Computed values

## ZnInGaO4 in R3m, Hf on Zn's site
DFT-r2SCAN results
distance from the Hf atom to its nearest neighbour, O (charge +2): 1.97 Å
displacement of the Hf atom from the lattice site (charge +2): 0.06 Å

## α-Ga$_2$O$_3$ in R$\bar{3}$c, Hf replacing Ga (Hf$_\text{Ga}$)
DD-RSH-CAM results
distance from the Hf atom to its nearest neighbour, O (charge +1): 2.00 Å
displacement of the Hf atom from the lattice site (charge +1): 0.03 Å